{"compound": "CH3C* dissociation into CH3* and C* on Ru(10-15)", "method": "harmonic transition-state theory on rev-vdW-DF2", "remark": "this method missed its lab check on barriers", "log10 k_f(200 °C) in s⁻¹": 1.6, "log10 k_f(300 °C) in s⁻¹": 3.5, "log10 k_f(400 °C) in s⁻¹": 4.9, "300 °C reverse rate constant per site at unit coverages, log10(k/s⁻¹)": 2.2}
{"compound": "gas-phase dissociative electron attachment e⁻ + Ti(NH2)2(NMe2) → Ti(NH2)2 + NMe2⁻", "method": "PBE0-D3(BJ)//ωB97X-D3(BJ)", "remark": "not checked against measurements", "thermodynamic energy threshold E_thr at 0 K [eV]": 3.09}
{"compound": "hafnon (HfSiO4)", "system": "La at the Hf position, ground-state structure at each charge state q", "method": "DD-r2SCAN", "remark": "the supercell may bias an open shell's anisotropy; not checked against measurements", "min eig(P_ij), elastic dipole tensor, q = +1, E_F − E_VBM = 0 (positive for expansion) [eV]": 27.0, "middle eigenvalue of the elastic dipole tensor, charge state +1, E_F at the valence band maximum (positive for lattice expansion) [eV]": 27.8, "largest principal value of the elastic dipole tensor in charge state +1 with the Fermi level at the VBM (positive for lattice expansion) [eV]": 39.3}
{"compound": "ferroelectric LiTaO3", "space_group": "R3c", "system": "Hf on Li's site", "method": "r2SCAN meta-GGA", "remark": "the spin is unsure", "unpaired electron count at charge +3": 0.0, "unpaired electron count at charge +2": 1}
{"compound": "Pca2₁ Hf0.5Zr0.5O2 with 12.5% In on cation sites, compensated by vacancies on 3.12% of O sites", "system": "0 GPa, Hf14Zr14In4O62 quasirandom supercell, single configuration, single domain, 1-axis on the long axis, 3-axis on the polarization vector as defined from cubic fluorite", "method": "r2SCAN+rVV10", "remark": "not checked against measurements", "stiffness matrix element C44 [GPa]": 69, "stiffness matrix element C55 [GPa]": 56, "stiffness matrix element C66 [GPa]": 93}
{"compound": "CoSi", "space_group": "P213", "system": "randomly placed P atoms on Si sites, 6.2 per 100 lattice sites, or 12% of the Si sites", "method": "GGA-PBEsol", "smallest nearest-neighbour separation between phosphorus atoms [Å]": 2.78, "d_min(P–Si) [Å]": 2.69, "d_min(P–Co) [Å]": 2.24, "smallest nearest-neighbour separation between silicon atoms [Å]": 2.64, "d_min(Si–Co) [Å]": 2.28, "smallest nearest-neighbour separation between cobalt atoms [Å]": 2.60}
{"compound": "gaseous NbI3", "system": "name: niobium triiodide", "method": "ωB97M-V//ωB97X-D3(BJ)", "remark": "not checked against measurements; unsure, as CCSD(T) disagrees", "vertical ionisation energy (VIE) [eV]": 7.73}
{"compound": "Si", "space_group": "Fd-3m", "system": "recoiling Si atom, PKA coordinated by 4 Si, 144-atom supercell, 0 K, recoil direction [-0.46 -1 -0.53], 60° from the direction to a bonded neighbor, impact parameter 0.8 Å with the Si atom 4.4 Å ahead, single trajectory, PKA energy 13.1 eV", "method": "r2SCAN molecular dynamics", "PKA displacement at t = 3.57 fs [Å]": 0.34, "PKA displacement at t = 4.79 fs [Å]": 0.45, "PKA displacement at t = 7.28 fs [Å]": 0.67, "PKA displacement at t = 11.22 fs [Å]": 1.00, "PKA displacement at t = 16.85 fs [Å]": 1.45, "PKA displacement at t = 24.45 fs [Å]": 2.00}